Calculated properties

In2NCl (space group Pmn21) | SCAN | computed band gap 1.07 eV
AuGaO3 (space group C2/c) | HSE06@PBE | computed band gap 2.84 eV
β-Fe2PO5, at 5 GPa | DFT-LDA | computed band gap 0.00 eV
ordered Hf0.5Zr0.25Ti0.25O2 (space group Cmmm), -1.2% biaxial strain in the (010) plane | DFT-LDA | computed band gap 2.54 eV
ordered In0.75Ga0.25Se0.5S0.5 (space group P3m1), +1.5% biaxial strain in the (0001) plane | PBE0@PBE | computed band gap 1.20 eV
ZrSi3O8 (space group C2) | DFT (PBEsol) | computed band gap 5.24 eV
ScIn2GaN4 (space group P3m1) | HSE06 hybrid DFT | computed band gap 1.81 eV
empressite (AgTe), -2.4% biaxial strain in the (001) plane | DFT (PBE) | computed band gap 0.34 eV [experimental value: unstrained AgTe (orthorhombic, Pnma): band gap = 0.73 eV]
WSeTe (space group P63mc) | HSE06 hybrid DFT | computed band gap 1.11 eV
Pd3In2Bi2 (space group C2/m) | DFT (PBEsol) | computed band gap 0.00 eV
ordered Sn0.5Ge0.5 (space group Imm2) | revPBE | computed band gap 0.00 eV
WReTe4 (space group P-6m2), at 4 GPa | DFT-LDA | computed band gap 0.00 eV
ordered Hf0.5Zr0.5S2 (space group P2/m), +2% biaxial strain in the (100) plane, other dimensions held | GW (G0W0 from PBE) | computed band gap 1.75 eV
CdZnSi2O6 (space group R3) | SCAN | computed band gap 3.61 eV
B4N3P (space group P-6m2) | PBE+D3(BJ) | computed band gap 0.30 eV
LuTaN2F2 (space group P-4m2) | GW (G0W0 from PBE) (remark: doubtful) | computed band gap 3.46 eV